First-principles data

Compound & Space group & Theory & E_form [eV per atom] \\
\hline
Pd6Ca2As2P3 & I4/mmm, No. 139 & r2SCAN & -0.7 \\
ZnRhHfSc & P4mm, No. 99 & r2SCAN & -0.6 \\
InCaP & Pnma, No. 62 & r2SCAN+rVV10 & -0.8 \\
SnCuGeTe3 & P21/m, No. 11 & r2SCAN+rVV10 & -0.1 \\